* HgSnS (Pmn21): PBEsol (remark: doubtful) mean electronic relative permittivity 16.09, long-wavelength refractive index (mean over directions) 4.011
* SrPd2P2 (P4/mmm): r²SCAN-L density of states within about 0.2 eV of the Fermi level 0.343 states/eV per atom
* Rb2TlSbO4 (Imm2), at the lattice parameters of Rb2TlPO4: r²SCAN+D3(BJ)-ATM (remark: without LO-TO splitting) highest zone-center phonon 806 cm-1
* CaGe4O9 (C2): HSE06 computed smallest direct gap 5.187 eV
* MgAgPdZn (F-43m), on the lattice of MgRhPdZn: r2SCAN density of states within about 0.2 eV of the Fermi level 0.290 states/eV per atom, mean Fermi velocity 11.87 10⁵ m/s, Drude plasma energy (mean over directions) 8.996 eV, resistivity times mean free path, ρλ (mean over directions) 7.618 10⁻¹⁶ Ω m²
* GaTaO4 (Cmmm), +3% [100] uniaxial strain: QSGW computed smallest direct gap 4.545 eV
* Sr4PBiO (I4mm): PBEsol (remark: doubtful) mean electronic relative permittivity 8.652, long-wavelength refractive index (mean over directions) 2.941
* Ag3AuCu2Sn2 (Amm2): SevenNet-0 (machine-learned potential) bulk modulus 85 GPa
* TiMo (Imma): optB88-vdW (remark: doubtful: it includes the strain energy of another functional's geometry) formation energy -0.14 eV/atom
* MgGa5 (P-62m): PBEsol density 5.705 g/cm³, mean distance to the nearest neighbour 2.927 Å, lattice constant a 5.131 Å, lattice constant c 4.761 Å, mean distance from the Ga site to its 12 nearest neighbours 2.945 Å
* Ga3AlPBiAs2 (Pm): PET-MAD-S 1.6 (machine-learned potential) bulk modulus 62 GPa
* PbSnS2 (Cm): rVV10 volume 27.3 Å³/atom